Calculated properties

Compound & Symmetry & Functional & Result \\
\hline
Zr3PtP & Cmcm & r2SCAN & imaginary part of the dielectric constant due to interband transitions at 0.5 eV 54; imaginary part of the dielectric constant due to interband transitions at 0.75 eV 50; imaginary part of the dielectric constant due to interband transitions at 1 eV 37; imaginary part of the dielectric constant due to interband transitions at 1.25 eV 34; imaginary part of the dielectric constant due to interband transitions at 1.5 eV 31; imaginary part of the dielectric constant due to interband transitions at 2 eV 20 \\
rhombohedral Mn$_{3}$Co$_{2}$ & R$\bar{3}$m & r2SCAN & imaginary part of the dielectric constant due to interband transitions at 3 eV 23; imaginary part of the dielectric constant due to interband transitions at 5 eV 7.1 \\
hexagonal Hf$_{6}$IrSe$_{2}$ & P$\bar{6}$2m & r2SCAN & imaginary part of the dielectric constant due to interband transitions at 3 eV 15; imaginary part of the dielectric constant due to interband transitions at 5 eV 11 \\
La2VZnN & P4/mmm & r2SCAN & imaginary part of the dielectric constant due to interband transitions at 0.5 eV 46; imaginary part of the dielectric constant due to interband transitions at 0.75 eV 31; imaginary part of the dielectric constant due to interband transitions at 1 eV 21; imaginary part of the dielectric constant due to interband transitions at 1.25 eV 28; imaginary part of the dielectric constant due to interband transitions at 1.5 eV 21; imaginary part of the dielectric constant due to interband transitions at 2 eV 19 \\
orthorhombic CaYAl$_{6}$ & Pmm2 & r2SCAN & imaginary part of the dielectric constant due to interband transitions at 3 eV 17; imaginary part of the dielectric constant due to interband transitions at 5 eV 5.4 \\
Ca2Zn4Al3 & Cmce & r2SCAN & imaginary part of the dielectric constant due to interband transitions at 3 eV 11; imaginary part of the dielectric constant due to interband transitions at 5 eV 4.6 \\
tetragonal MgCoGe & P4/nmm & r2SCAN & imaginary part of the dielectric constant due to interband transitions at 0.5 eV 27; imaginary part of the dielectric constant due to interband transitions at 0.75 eV 17; imaginary part of the dielectric constant due to interband transitions at 1 eV 23; imaginary part of the dielectric constant due to interband transitions at 1.25 eV 24; imaginary part of the dielectric constant due to interband transitions at 1.5 eV 20; imaginary part of the dielectric constant due to interband transitions at 2 eV 12 \\
Y4Pt3Si & Pmm2 & r2SCAN & imaginary part of the dielectric constant due to interband transitions at 0.5 eV 47; imaginary part of the dielectric constant due to interband transitions at 0.75 eV 37; imaginary part of the dielectric constant due to interband transitions at 1 eV 30; imaginary part of the dielectric constant due to interband transitions at 1.25 eV 24; imaginary part of the dielectric constant due to interband transitions at 1.5 eV 23; imaginary part of the dielectric constant due to interband transitions at 2 eV 17 \\
cubic TiMn$_{2}$Fe & F$\bar{4}$3m & r2SCAN & imaginary part of the dielectric constant due to interband transitions at 0.5 eV 46; imaginary part of the dielectric constant due to interband transitions at 0.75 eV 47; imaginary part of the dielectric constant due to interband transitions at 1 eV 56; imaginary part of the dielectric constant due to interband transitions at 1.25 eV 65; imaginary part of the dielectric constant due to interband transitions at 1.5 eV 45; imaginary part of the dielectric constant due to interband transitions at 2 eV 30 \\
monoclinic Ge$_{5}$SeS$_{4}$ & C2/m & r2SCAN & imaginary part of the dielectric constant due to interband transitions at 3 eV 19; imaginary part of the dielectric constant due to interband transitions at 5 eV 5.4 \\
monoclinic NiAl & C2/m & r2SCAN & imaginary part of the dielectric constant due to interband transitions at 0.5 eV 28; imaginary part of the dielectric constant due to interband transitions at 0.75 eV 25; imaginary part of the dielectric constant due to interband transitions at 1 eV 36; imaginary part of the dielectric constant due to interband transitions at 1.25 eV 24; imaginary part of the dielectric constant due to interband transitions at 1.5 eV 16; imaginary part of the dielectric constant due to interband transitions at 2 eV 11 \\
orthorhombic Ta$_{3}$Cu & Cmmm & r2SCAN & imaginary part of the dielectric constant due to interband transitions at 3 eV 13; imaginary part of the dielectric constant due to interband transitions at 5 eV 13 \\